1. amorphous In-Ga-Zn-O (In:Ga:Zn = 3:2:1), O atom (bonded to 4 In; 3.15 Å from the defect) at interstitial H (charge -1; as H on metal; nearest metals Ga at 1.5 Å, In at 2.3 Å, Ga at 3.4 Å, Ga at 3.7 Å and Zn at 3.8 Å): r²SCAN (remark: not checked against measurements; a learned potential made the glass; usually not the lowest form at this charge; includes a lasting rearrangement of the glass; without the cell's charged background, about 0.2 eV higher per unit of positive charge; with the core hole its sign may differ) initial-state O 1s core-level binding energy shift relative to the O average in the defect-free film 0.24 eV, ΔEB(O 1s, initial state) with respect to the same site in the defect-free cell -0.04 eV
2. InGaZnO4 in a low-density amorphous state at 4.75 g/cm³, O atom (bonded to 3 In; 2.54 Å from the defect) at an O vacancy (charge 0; the missing O was bonded to 2 In and 1 Ga; nearest metals Ga at 1.4 Å, In at 2.0 Å, In at 2.0 Å, Ga at 3.1 Å and Zn at 3.1 Å): r²SCAN (remark: not checked against measurements; a learned potential made the glass; with the core hole its sign may differ) initial-state O 1s core-level binding energy shift relative to the O average in the defect-free film -0.11 eV, ΔEB(O 1s, initial state) with respect to the same site in the defect-free cell 0.10 eV
3. amorphous GaZnO_x (Ga/Zn = 1/2), O atom (bonded to 1 Ga and 3 Zn; 3.76 Å from the defect) at an O vacancy holding one H (charge -1; as H on metal; the missing O was bonded to 1 Ga and 2 Zn; nearest metals Zn at 1.3 Å, Zn at 2.0 Å, Ga at 2.7 Å, Ga at 3.2 Å and Ga at 3.4 Å): r²SCAN (remark: not checked against measurements; a learned potential made the glass; metals trap two of the electrons, and in HSE06 such forms are almost never as stable as charge +1; without the cell's charged background, about 0.2 eV higher per unit of positive charge; with the core hole its sign may differ) initial-state O 1s core-level binding energy shift relative to the O average in the defect-free film -0.03 eV, ΔEB(O 1s, initial state) with respect to the same site in the defect-free cell -0.03 eV
4. amorphous GaZnO_x (Ga/Zn = 2/1), O atom (bonded to 2 Ga and 1 Zn; 3.71 Å from the defect) at interstitial H (charge +1; as a hydroxyl; nearest metals Ga at 2.3 Å, Zn at 2.5 Å, Zn at 2.5 Å, Ga at 2.9 Å and Ga at 3.1 Å): r²SCAN (remark: not checked against measurements; a learned potential made the glass; without the cell's charged background, about 0.2 eV higher per unit of positive charge; with the core hole its sign may differ) initial-state O 1s core-level binding energy shift relative to the O average in the defect-free film 0.09 eV, ΔEB(O 1s, initial state) with respect to the same site in the defect-free cell 0.20 eV
5. amorphous InZnO_x (In/Zn = 2/1), O atom (neighbours In at 2.04 Å (which has 4 O), In at 2.10 Å (5 O), In at 2.34 Å (5 O), In at 2.47 Å (6 O); 2.39 Å from the defect) at an O vacancy (charge +2; the missing O was bonded to 3 In and 1 Zn; nearest metals In at 2.3 Å, In at 2.3 Å, In at 2.6 Å, Zn at 2.7 Å and In at 3.3 Å): r²SCAN (remark: not checked against measurements; a learned potential made the glass; includes a lasting rearrangement of the glass; without the cell's charged background, about 0.2 eV higher per unit of positive charge; with the core hole its sign may differ) initial-state O 1s core-level binding energy shift relative to the O average in the defect-free film 0.45 eV, ΔEB(O 1s, initial state) with respect to the same site in the defect-free cell 0.54 eV
6. amorphous GaZnO_x (Ga/Zn = 5/1), O atom (bonded to 3 Ga; 2.71 Å from the defect) at an O vacancy holding one H (charge -1; as H on metal; the missing O was bonded to 3 Ga; nearest metals Ga at 1.8 Å, Ga at 1.8 Å, Ga at 1.9 Å, Zn at 3.6 Å and Ga at 3.6 Å): r²SCAN (remark: not checked against measurements; a learned potential made the glass; metals trap two of the electrons; without the cell's charged background, about 0.2 eV higher per unit of positive charge; with the core hole its sign may differ) initial-state O 1s core-level binding energy shift relative to the O average in the defect-free film 0.25 eV, ΔEB(O 1s, initial state) with respect to the same site in the defect-free cell 0.02 eV
7. amorphous InGaO_x (In/Ga = 2/1), O atom (bonded to 2 In and 2 Ga; 3.95 Å from the defect) at an O vacancy (charge 0; the missing O was bonded to 1 In and 2 Ga; nearest metals Ga at 1.5 Å, In at 2.1 Å, Ga at 2.1 Å, In at 3.0 Å and In at 3.5 Å): r²SCAN (remark: not checked against measurements; a learned potential made the glass; with the core hole its sign may differ) initial-state O 1s core-level binding energy shift relative to the O average in the defect-free film 0.09 eV, ΔEB(O 1s, initial state) with respect to the same site in the defect-free cell 0.05 eV
8. amorphous Ga-Zn oxide (Ga:Zn = 1:1), O atom (bonded to 3 Ga; 2.64 Å from the defect) at an O vacancy holding one H (charge +1; as H on metal; the missing O was bonded to 2 Ga and 1 Zn; nearest metals Ga at 1.8 Å, Zn at 2.0 Å, Ga at 3.1 Å, Ga at 3.5 Å and Zn at 3.6 Å): r²SCAN (remark: not checked against measurements; a learned potential made the glass; without the cell's charged background, about 0.2 eV higher per unit of positive charge; with the core hole its sign may differ) initial-state O 1s core-level binding energy shift relative to the O average in the defect-free film 0.07 eV, ΔEB(O 1s, initial state) with respect to the same site in the defect-free cell 0.02 eV
9. amorphous In-Ga-Zn-O (In:Ga:Zn = 1:2:1), O atom (of a hydroxyl; neighbours Ga at 1.90 Å (which has 4 O), In at 2.27 Å (6 O), In at 2.60 Å (6 O); H at 0.973 Å; 0.97 Å from the defect) at interstitial H (charge -1; as a hydroxyl; nearest metals Ga at 2.5 Å, In at 2.7 Å, In at 3.0 Å, Ga at 3.1 Å and Zn at 3.1 Å): r²SCAN (remark: not checked against measurements; a learned potential made the glass; it may ionize in a larger cell; metals trap two of the electrons, and in HSE06 such forms are almost never as stable as charge +1; without the cell's charged background, about 0.2 eV higher per unit of positive charge; with the core hole its sign may differ) initial-state O 1s core-level binding energy shift relative to the O average in the defect-free film 1.12 eV, ΔEB(O 1s, initial state) with respect to the same site in the defect-free cell 1.79 eV
10. amorphous In-Ga-Zn-O (In:Ga:Zn = 4:1:1), O atom (bonded to 4 In; 2.61 Å from the defect) at an O vacancy holding two H (charge 0; as two H on metals; the missing O was bonded to 3 In and 1 Zn; nearest metals In at 2.2 Å, Zn at 2.2 Å, In at 2.3 Å, In at 2.5 Å and Ga at 3.2 Å): r²SCAN (remark: not checked against measurements; a learned potential made the glass; with the core hole its sign may differ) initial-state O 1s core-level binding energy shift relative to the O average in the defect-free film -0.01 eV, ΔEB(O 1s, initial state) with respect to the same site in the defect-free cell 0.00 eV
11. amorphous In-Zn oxide (In:Zn = 1:3), O atom (bonded to 1 In and 3 Zn; 3.45 Å from the defect) at an O vacancy (charge 0; the missing O was bonded to 1 In and 3 Zn; nearest metals In at 1.7 Å, Zn at 1.8 Å, Zn at 2.1 Å, Zn at 2.5 Å and In at 3.3 Å): r²SCAN (remark: not checked against measurements; a learned potential made the glass; it may ionize in a larger cell; with the core hole its sign may differ) initial-state O 1s core-level binding energy shift relative to the O average in the defect-free film -0.25 eV, ΔEB(O 1s, initial state) with respect to the same site in the defect-free cell -0.07 eV
12. amorphous In-Ga-Zn-O (In:Ga:Zn = 1:3:6), O atom (bonded to 1 In, 1 Ga and 1 Zn; 3.94 Å from the defect) at interstitial H (charge -1; as H on metal; nearest metals Zn at 1.7 Å, Zn at 1.9 Å, Zn at 2.0 Å, Zn at 3.1 Å and Zn at 3.4 Å): r²SCAN (remark: not checked against measurements; a learned potential made the glass; usually not the lowest form at this charge; includes a lasting rearrangement of the glass; without the cell's charged background, about 0.2 eV higher per unit of positive charge; with the core hole its sign may differ) initial-state O 1s core-level binding energy shift relative to the O average in the defect-free film -0.60 eV, ΔEB(O 1s, initial state) with respect to the same site in the defect-free cell -0.03 eV
13. amorphous InGaO_x (In/Ga = 1/2), O atom (bonded to 2 In and 1 Ga; 1.71 Å from the defect) at interstitial H (charge -1; as a hydroxyl; nearest metals Ga at 2.3 Å, Ga at 2.5 Å, In at 2.5 Å, Ga at 2.9 Å and In at 3.0 Å): r²SCAN (remark: not checked against measurements; a learned potential made the glass; metals trap two of the electrons, and in HSE06 such forms are almost never as stable as charge +1; includes a lasting rearrangement of the glass; without the cell's charged background, about 0.2 eV higher per unit of positive charge; with the core hole its sign may differ) initial-state O 1s core-level binding energy shift relative to the O average in the defect-free film -0.27 eV, ΔEB(O 1s, initial state) with respect to the same site in the defect-free cell 0.41 eV
14. amorphous InGaO_x (In/Ga = 1/5), O atom (bonded to 1 In and 2 Ga; 3.16 Å from the defect) at an O vacancy holding one H (charge -1; as H on metal; the missing O was bonded to 3 Ga; nearest metals Ga at 1.9 Å, Ga at 2.1 Å, Ga at 2.2 Å, Ga at 3.2 Å and Ga at 3.3 Å): r²SCAN (remark: not checked against measurements; a learned potential made the glass; metals trap two of the electrons, and in HSE06 such forms are almost never as stable as charge +1; without the cell's charged background, about 0.2 eV higher per unit of positive charge; with the core hole its sign may differ) initial-state O 1s core-level binding energy shift relative to the O average in the defect-free film -0.76 eV, ΔEB(O 1s, initial state) with respect to the same site in the defect-free cell 0.09 eV
15. amorphous In-Ga-Zn oxide (In:Ga:Zn = 1:1:4), O atom (bonded to 2 In and 1 Ga; 3.36 Å from the defect) at an O vacancy with one H 4.2 Å away (charge -1; as H on metal; the missing O was bonded to 4 Zn; the metals nearest to the vacant site are Zn at 1.5 Å, Zn at 1.7 Å, In at 2.1 Å, Zn at 2.7 Å and Zn at 3.3 Å): r²SCAN (remark: not checked against measurements; a learned potential made the glass; it may ionize in a larger cell; metals trap two of the electrons, and in HSE06 such forms are almost never as stable as charge +1; without the cell's charged background, about 0.2 eV higher per unit of positive charge; with the core hole its sign may differ) initial-state O 1s core-level binding energy shift relative to the O average in the defect-free film -0.32 eV, ΔEB(O 1s, initial state) with respect to the same site in the defect-free cell 0.01 eV
16. amorphous Ga2O3, O atom (bonded to 3 Ga; 2.94 Å from the defect) at an O vacancy (charge +2; the missing O was bonded to 3 Ga; nearest metals Ga at 1.8 Å, Ga at 2.1 Å, Ga at 2.4 Å, Ga at 2.8 Å and Ga at 3.3 Å): r²SCAN (remark: not checked against measurements; a learned potential made the glass; the structure isn't a minimum in HSE06; includes a lasting rearrangement of the glass; without the cell's charged background, about 0.2 eV higher per unit of positive charge; with the core hole its sign may differ) initial-state O 1s core-level binding energy shift relative to the O average in the defect-free film -0.38 eV, ΔEB(O 1s, initial state) with respect to the same site in the defect-free cell 0.10 eV
17. amorphous Ga-Zn oxide (Ga:Zn = 1:5), O atom (bonded to 2 Ga and 2 Zn; to 2 Ga and 1 Zn without the defect; 3.68 Å from the defect) at an O vacancy holding one H (charge -1; as H on metal; the missing O was bonded to 1 Ga and 3 Zn; nearest metals Ga at 1.6 Å, Zn at 1.8 Å, Zn at 2.1 Å, Zn at 2.7 Å and Ga at 3.2 Å): r²SCAN (remark: not checked against measurements; a learned potential made the glass; metals trap two of the electrons, and in HSE06 such forms are almost never as stable as charge +1; without the cell's charged background, about 0.2 eV higher per unit of positive charge; with the core hole its sign may differ) initial-state O 1s core-level binding energy shift relative to the O average in the defect-free film 0.78 eV, ΔEB(O 1s, initial state) with respect to the same site in the defect-free cell 0.15 eV
18. amorphous In2O3, O atom (bonded to 4 In; 2.78 Å from the defect) at an O vacancy holding one H (charge +1; as H on metal; the missing O was bonded to 4 In; nearest metals In at 2.2 Å, In at 2.3 Å, In at 2.3 Å, In at 2.6 Å and In at 3.9 Å): r²SCAN (remark: not checked against measurements; a learned potential made the glass; without the cell's charged background, about 0.2 eV higher per unit of positive charge; with the core hole its sign may differ) initial-state O 1s core-level binding energy shift relative to the O average in the defect-free film 0.73 eV, ΔEB(O 1s, initial state) with respect to the same site in the defect-free cell 0.30 eV
19. amorphous InZnO_x (In/Zn = 5/1), O atom (bonded to 2 In and 2 Zn; 3.66 Å from the defect) at an O vacancy holding two H (charge 0; as two H on metals; the missing O was bonded to 3 In; nearest metals In at 2.0 Å, In at 2.1 Å, In at 2.2 Å, In at 3.3 Å and Zn at 3.3 Å): r²SCAN (remark: not checked against measurements; a learned potential made the glass; with the core hole its sign may differ) initial-state O 1s core-level binding energy shift relative to the O average in the defect-free film -0.34 eV, ΔEB(O 1s, initial state) with respect to the same site in the defect-free cell -0.30 eV
20. amorphous InZnO_x (In/Zn = 1/1), O atom (bonded to 1 In and 3 Zn; 3.53 Å from the defect) at an O vacancy (charge +2; the missing O was bonded to 2 In and 2 Zn; nearest metals Zn at 2.1 Å, Zn at 2.2 Å, In at 2.3 Å, In at 2.8 Å and In at 3.3 Å): r²SCAN (remark: not checked against measurements; a learned potential made the glass; without the cell's charged background, about 0.2 eV higher per unit of positive charge; with the core hole its sign may differ) initial-state O 1s core-level binding energy shift relative to the O average in the defect-free film 0.03 eV, ΔEB(O 1s, initial state) with respect to the same site in the defect-free cell 0.22 eV
21. amorphous InGaO_x (In/Ga = 3/1), O atom (bonded to 4 In; 2.94 Å from the defect) at interstitial H (charge -1; as a hydroxyl; nearest metals In at 2.6 Å, In at 2.6 Å, In at 3.0 Å, In at 3.0 Å and Ga at 3.2 Å): r²SCAN (remark: not checked against measurements; a learned potential made the glass; it may ionize in a larger cell; metals trap two of the electrons, and in HSE06 such forms are almost never as stable as charge +1; includes a lasting rearrangement of the glass; without the cell's charged background, about 0.2 eV higher per unit of positive charge; with the core hole its sign may differ) initial-state O 1s core-level binding energy shift relative to the O average in the defect-free film -0.45 eV, ΔEB(O 1s, initial state) with respect to the same site in the defect-free cell -0.15 eV
22. amorphous InGaO_x (In/Ga = 1/1), O atom (bonded to 2 In and 1 Ga; 3.37 Å from the defect) at an O vacancy (charge 0; the missing O was bonded to 3 Ga; nearest metals Ga at 1.4 Å, Ga at 1.9 Å, Ga at 2.3 Å, In at 3.4 Å and Ga at 3.7 Å): r²SCAN (remark: not checked against measurements; a learned potential made the glass; with the core hole its sign may differ) initial-state O 1s core-level binding energy shift relative to the O average in the defect-free film 0.07 eV, ΔEB(O 1s, initial state) with respect to the same site in the defect-free cell -0.38 eV
23. amorphous In-Ga-Zn-O (In:Ga:Zn = 5:1:6), O atom (bonded to 1 In and 3 Zn; 3.37 Å from the defect) at an O vacancy holding one H (charge -1; as H on metal; the missing O was bonded to 3 In and 1 Zn; nearest metals Zn at 1.7 Å, In at 1.9 Å, In at 2.7 Å, Zn at 3.1 Å and In at 3.2 Å): r²SCAN (remark: not checked against measurements; a learned potential made the glass; metals trap two of the electrons, and in HSE06 such forms are almost never as stable as charge +1; without the cell's charged background, about 0.2 eV higher per unit of positive charge; with the core hole its sign may differ) initial-state O 1s core-level binding energy shift relative to the O average in the defect-free film -0.01 eV, ΔEB(O 1s, initial state) with respect to the same site in the defect-free cell 0.14 eV
24. amorphous In-Ga-Zn-O (In:Ga:Zn = 1:1:2), O atom (bonded to 1 In, 1 Ga and 2 Zn; 3.43 Å from the defect) at interstitial H (charge -1; as a hydroxyl; nearest metals Zn at 2.5 Å, Zn at 2.5 Å, Zn at 2.7 Å, Ga at 2.8 Å and In at 3.1 Å): r²SCAN (remark: not checked against measurements; a learned potential made the glass; it may ionize in a larger cell; metals trap two of the electrons, and in HSE06 such forms are almost never as stable as charge +1; includes a lasting rearrangement of the glass; without the cell's charged background, about 0.2 eV higher per unit of positive charge; with the core hole its sign may differ) initial-state O 1s core-level binding energy shift relative to the O average in the defect-free film -0.41 eV, ΔEB(O 1s, initial state) with respect to the same site in the defect-free cell -0.49 eV
25. amorphous In-Ga-Zn-O (In:Ga:Zn = 1:4:1), O atom (bonded to 1 In, 2 Ga and 1 Zn; to 2 Ga and 1 Zn without the defect; 3.52 Å from the defect) at an O vacancy holding two H (charge +2; as one H on metal and a hydroxyl; the missing O was bonded to 2 Ga and 1 Zn; nearest metals Ga at 1.8 Å, Ga at 1.9 Å, Zn at 2.6 Å, Ga at 2.9 Å and Ga at 3.7 Å): r²SCAN (remark: not checked against measurements; a learned potential made the glass; without the cell's charged background, about 0.2 eV higher per unit of positive charge; with the core hole its sign may differ) initial-state O 1s core-level binding energy shift relative to the O average in the defect-free film 0.49 eV, ΔEB(O 1s, initial state) with respect to the same site in the defect-free cell 0.07 eV
26. amorphous In-Ga-Zn-O (In:Ga:Zn = 2:1:2), O atom (bonded to 3 In; 2.63 Å from the defect) at interstitial H (charge -1; as H on metal; nearest metals Zn at 1.6 Å, In at 2.1 Å, In at 2.6 Å, In at 3.0 Å and In at 3.4 Å): r²SCAN (remark: not checked against measurements; a learned potential made the glass; usually not the lowest form at this charge; without the cell's charged background, about 0.2 eV higher per unit of positive charge; with the core hole its sign may differ) initial-state O 1s core-level binding energy shift relative to the O average in the defect-free film 0.02 eV, ΔEB(O 1s, initial state) with respect to the same site in the defect-free cell -0.01 eV
27. amorphous InZnO_x (In/Zn = 1/2), O atom (bonded to 2 In and 2 Zn; 2.87 Å from the defect) at an O vacancy holding two H (charge +2; as one H on metal and a hydroxyl; the missing O was bonded to 2 In and 2 Zn; nearest metals In at 2.1 Å, Zn at 2.1 Å, Zn at 2.4 Å, In at 2.8 Å and Zn at 3.0 Å): r²SCAN (remark: not checked against measurements; a learned potential made the glass; without the cell's charged background, about 0.2 eV higher per unit of positive charge; with the core hole its sign may differ) initial-state O 1s core-level binding energy shift relative to the O average in the defect-free film -0.05 eV, ΔEB(O 1s, initial state) with respect to the same site in the defect-free cell 0.20 eV
28. amorphous In-Ga-Zn-O (In:Ga:Zn = 3:1:1), O atom (bonded to 1 In, 1 Ga and 1 Zn; 3.99 Å from the defect) at interstitial H (charge +1; as a hydroxyl; nearest metals In at 2.5 Å, Ga at 2.6 Å, In at 2.7 Å, In at 2.7 Å and In at 2.7 Å): r²SCAN (remark: not checked against measurements; a learned potential made the glass; without the cell's charged background, about 0.2 eV higher per unit of positive charge; with the core hole its sign may differ) initial-state O 1s core-level binding energy shift relative to the O average in the defect-free film -0.16 eV, ΔEB(O 1s, initial state) with respect to the same site in the defect-free cell 0.04 eV
29. amorphous In-Ga-Zn-O (In:Ga:Zn = 2:1:3), O atom (bonded to 1 In and 3 Zn; 3.44 Å from the defect) at an O vacancy (charge +2; the missing O was bonded to 2 Ga and 2 Zn; nearest metals Ga at 2.1 Å, Zn at 2.2 Å, Zn at 2.4 Å, Ga at 2.4 Å and Zn at 3.2 Å): r²SCAN (remark: not checked against measurements; a learned potential made the glass; without the cell's charged background, about 0.2 eV higher per unit of positive charge; with the core hole its sign may differ) initial-state O 1s core-level binding energy shift relative to the O average in the defect-free film 0.39 eV, ΔEB(O 1s, initial state) with respect to the same site in the defect-free cell 0.22 eV
30. amorphous In-Ga-Zn-O (In:Ga:Zn = 2:1:1), O atom (bonded to 3 In and 1 Ga; 3.12 Å from the defect) at an O vacancy holding one H (charge -1; as H on metal; the missing O was bonded to 3 In and 1 Zn; nearest metals In at 1.8 Å, In at 2.1 Å, Zn at 2.2 Å, In at 2.3 Å and Ga at 3.2 Å): r²SCAN (remark: not checked against measurements; a learned potential made the glass; it may ionize in a larger cell; metals trap two of the electrons, and in HSE06 such forms are almost never as stable as charge +1; without the cell's charged background, about 0.2 eV higher per unit of positive charge; with the core hole its sign may differ) initial-state O 1s core-level binding energy shift relative to the O average in the defect-free film 0.05 eV, ΔEB(O 1s, initial state) with respect to the same site in the defect-free cell -0.15 eV
31. amorphous In-Ga-Zn-O (In:Ga:Zn = 1:3:2), O atom (bonded to 3 Ga; 3.60 Å from the defect) at an O vacancy holding one H (charge -1; as H on metal; the missing O was bonded to 2 Ga and 1 Zn; nearest metals Ga at 1.5 Å, Ga at 1.7 Å, Zn at 2.3 Å, Ga at 3.2 Å and Ga at 3.3 Å): r²SCAN (remark: not checked against measurements; a learned potential made the glass; metals trap two of the electrons, and in HSE06 such forms are almost never as stable as charge +1; without the cell's charged background, about 0.2 eV higher per unit of positive charge; with the core hole its sign may differ) initial-state O 1s core-level binding energy shift relative to the O average in the defect-free film 0.40 eV, ΔEB(O 1s, initial state) with respect to the same site in the defect-free cell -0.06 eV
32. amorphous In-Ga-Zn-O (In:Ga:Zn = 2:3:1), O atom (bonded to 2 In and 1 Ga; 2.55 Å from the defect) at an O vacancy holding one H (charge +1; as H on metal; the missing O was bonded to 1 In, 2 Ga and 1 Zn; nearest metals Ga at 2.0 Å, Zn at 2.1 Å, In at 2.3 Å, Ga at 2.4 Å and Ga at 3.4 Å): r²SCAN (remark: not checked against measurements; a learned potential made the glass; includes a lasting rearrangement of the glass; without the cell's charged background, about 0.2 eV higher per unit of positive charge; with the core hole its sign may differ) initial-state O 1s core-level binding energy shift relative to the O average in the defect-free film -0.11 eV, ΔEB(O 1s, initial state) with respect to the same site in the defect-free cell -0.08 eV